First-principles data

Q: What does GGA-PBE give for Ga₆PAs₂Sb₃ [No. 6] (uniaxial strain ε = -1.5% along [001])?
A: The mean atomic volume is 26.0 Å3/atom.

Q: What does GGA-PBE give for CaEuAl₈ [No. 65]?
A: The mean atomic volume is 21.2 Å3/atom.